non-crystalline As$_{2}$Se$_{3}$, reaction As-As + HCl → As-Cl + H-As of one molecule with one As-As bond, at one 2.52 Å bond picked as typical, with the attacked As bonded to 2 Se and 1 As, and the leaving As to 2 Se and 1 As at angles of 93° and 106° to the bond, at the transition state
functional: r2SCAN+rVV10
remark: a learned potential made the glass; other bonds change too; the highest of 4 saddles
interatomic distance between the attacked and leaving arsenic atoms: 2.50 Å
distance from the molecule-derived Cl to the attacked As site: 2.90 Å
separation of the migrating hydrogen from the molecule-derived chlorine: 2.73 Å
internuclear distance r from the migrating H to the leaving-group As: 1.64 Å